Computed values

compound & space group & system & method & result \\
\hline
Cl₆Li₂RbY & R3̄, No. 148 & - & r²SCAN+D3(BJ)-ATM & V/N 28.7 Å³ per atom \\
V2Co & I4/mcm & on the lattice of Ta2Co & MS-B86bl & DOS within ~0.2 eV of E$_F$ 1.490 states/eV per atom \\
BaSb$_2$Al$_2$O$_7$ & R32, rhombohedral & - & DFT-PBEsol & static ε$_r$ 9.3 \\
HfZrPtSe$_6$ & P3m1, trigonal & biaxially strained by +1% in the (0001) plane & sX-LDA & V/N 23.2 Å³ per atom \\